Computed values

| Crystal | Case | Theory | Remark | Computed change in the band gap on doping (between the host-like band edges) [eV] |
|---|---|---|---|---|
| P42/mnm SnO₂ containing 5.7×10²⁰ Si atoms/cm³ in place of 2.08% of the Sn atoms | periodically doped with neutral impurities, r2SCAN cell parameters from before doping, excluding SOC | r²SCAN | the same calculation in HSE06 missed its lab check | -0.119 |
| carbon-doped InP (F-43m) with a dopant concentration of 3.1×10²⁰ atoms/cm³ (1.56% of the phosphorus replaced) | periodically repeated neutral impurity, at the pure host's r2SCAN+rVV10 lattice constants, SOC not included | r²SCAN | the same calculation in HSE06 missed its lab check | -0.057 |
| hexagonal GaN (P63mc) in which Te substitutes for 2.08% of the N (dopant concentration 9.2×10²⁰ cm⁻³) | periodically doped with neutral impurities, r2SCAN cell parameters from before doping, excluding SOC | r²SCAN | the same calculation in HSE06 missed its lab check | -0.115 |
| P42/mnm SnO₂ containing 5.7×10²⁰ F atoms/cm³ in place of 1.04% of the O atoms | periodically doped with neutral impurities, r2SCAN cell parameters from before doping, excluding SOC | TASK on r2SCAN geometries | the same calculation in HSE06 missed its lab check | -0.044 |
| tin-doped InP (F-43m) with a dopant concentration of 7.3×10²⁰ atoms/cm³ (3.7% of the indium replaced) | periodically repeated neutral impurity, at the pure host's r2SCAN+rVV10 lattice constants, SOC not included | HSE06 on r2SCAN geometries | this method missed its lab check | -0.186 |
| SiGe (F-43m) with C on 3.12% of the Si sites (7.3×10²⁰ cm⁻³) | ordered alloy, periodic array of neutral dopants, at the undoped r2SCAN lattice, no spin-orbit coupling | LAK on r2SCAN geometries | the same calculation in HSE06 missed its lab check; other states lie between the host-like edges | -0.008 |
| rhombohedral (R3m) InGaZnO₄ in which 6.25% of the Zn is replaced by Sb ([Sb] = 7.7×10²⁰ cm⁻³) | Ga and Zn on separate crystal planes, periodically arranged neutral dopants, cell fixed to the undoped r2SCAN one, site point group m, spin-orbit interaction omitted | r²SCAN | the same calculation in HSE06 missed its lab check | 0.461 |
| Ga-substituted InAs (F-43m, In-site dopant fraction 6.25%, dopant concentration 1.1×10²¹ cm⁻³) | periodically repeated neutral impurity, at the pure host's r2SCAN+rVV10 lattice constants, SOC not included | r²SCAN | the same calculation in HSE06 missed its lab check | -0.048 |
| tin-doped SiGe (F-43m) with a dopant concentration of 2.2×10²⁰ atoms/cm³ (0.926% of the silicon replaced) | ordered-alloy model without spin-orbit coupling, periodic arrangement of neutral dopant atoms, undoped bulk r2SCAN cell dimensions | LAK on r2SCAN geometries | the same calculation in HSE06 missed its lab check | -0.011 |
| InAs (F-43m) with Ge on 6.25% of the As sites (1.1×10²¹ cm⁻³) | periodic array of neutral dopants, at the undoped r2SCAN+rVV10 lattice, no spin-orbit coupling | r²SCAN | the same calculation in HSE06 missed its lab check | -0.037 |
| InGaZnO₄ (R3m) containing 3.1×10²¹ cm⁻³ of Ti_In defects (25% of In sites) | crystalline, separate Ga and Zn layers, periodic dopants (q = 0), undoped r2SCAN cell, w/o SOC | TASK on r2SCAN geometries | the same calculation in HSE06 missed its lab check; dopant states pin the Fermi level, so the carrier count is an estimate | 0.222 |
| heavily doped Si (Fd-3m) with Sn substituting for 1.85% of the host atoms (9.2×10²⁰ cm⁻³) | periodically doped with neutral impurities, r2SCAN cell parameters from before doping, excluding SOC | TASK on r2SCAN geometries | the same calculation in HSE06 missed its lab check | -0.064 |